DFT results

## ScBi3Se2Te4 in Imm2
DFT (r2SCAN) results
density of states within about 0.2 eV of the Fermi level: 0.470 states/eV per atom

## ordered HfTa0.5Nb0.5Cr4 in P-4m2
DFT (r2SCAN) results
volume: 14.1 Å³/atom

## TaTi3Se6Te2 in P-6m2, on the lattice of TaMo3Se6Te2
DFT (LDA) results
density of states within about 0.4 eV of the Fermi level: 0.615 states/eV per atom

## Na2TlNbO4 in I-42m, +2% biaxial strain in the (110) plane, other dimensions held
hybrid DFT (HSE06) results
theoretical smallest direct gap: 4.719 eV
hole mass (harmonic mean over directions): 2.456 m_e

## L12 HfPt3 in Pm-3m
DFT (PBEsol) results
density of states within about 0.2 eV of the Fermi level: 0.064 states/eV per atom
shear modulus (Hill average): 126.9 GPa
Young's modulus (Hill average): 327.8 GPa
elastic constant C11: 398.8 GPa
elastic constant C12: 194.1 GPa
elastic constant C44: 146.5 GPa

## C16H12N2O8PtS4 in P-1, at 6 GPa
HSE06+D3(BJ) results
remark: doubtful: the cell isn't fully relaxed
theoretical band gap: 1.88 eV

## Mn5Sn6 in Immm, on the lattice of Mn5Ga6
hybrid DFT (HSE06) results
remark: doubtful: it relaxed to a cell whose proportions differ from the given one's by over 8%
density of states within about 0.4 eV of the Fermi level: 0.457 states/eV per atom
spin polarisation near the Fermi level: -29.22 %
largest spin moment on one atom: 3.663 μB

## K2InH5 in P4/mmm
DFT (LDA) results
bulk modulus: 21 GPa

## Au4Ag2Cd3 in C2/m, -2.4% biaxial strain in the (010) plane, other dimensions held
PBEsol+D3(BJ) results
theoretical band gap: 0.00 eV

## Pt2NiPdGe2 in P-4m2
hybrid DFT (HSE06) results
density of states within about 0.2 eV of the Fermi level: 0.098 states/eV per atom

## Zr2MoGe2 in P4/mbm
hybrid DFT (HSE06) results
volume: 17.7 Å³/atom

## ordered AgTaSe2.5S0.5 in Cm, -1% uniaxial strain along [010]
DFT (PBEsol) results
density of states within about 0.2 eV of the Fermi level: 0.099 states/eV per atom
energy relative to the unstrained cell: 0.776 meV/atom
uniaxial stress, positive in tension: -0.973 GPa

## Pb2CdH6 in I4/mmm
DFT (LDA) results
volume: 11.7 Å³/atom

## MnNi2Mg3 in P4/mmm
hybrid DFT (HSE06) results
remark: not the ground state; doubtful: it relaxed to a cell whose proportions differ from the given one's by over 8%
net moment: 0.12 μB/atom

## ordered La3In0.75Al0.25 in P4/mmm
DFT (PBEsol) results
density of states within about 0.4 eV of the Fermi level: 1.200 states/eV per atom
shear modulus (Hill average): 22.03 GPa
Young's modulus (Hill average): 56.56 GPa
elastic constant C11: 64.43 GPa
elastic constant C12: 33.33 GPa
elastic constant C13: 33.21 GPa

## AgAlTiS4 in C2
hybrid DFT (HSE06) results
density: 3.168 g/cm³
mean distance to the nearest neighbour: 2.268 Å
lattice constant a: 7.936 Å
lattice constant b: 10.49 Å
lattice constant c: 12.38 Å
β of the conventional cell: 108.4 °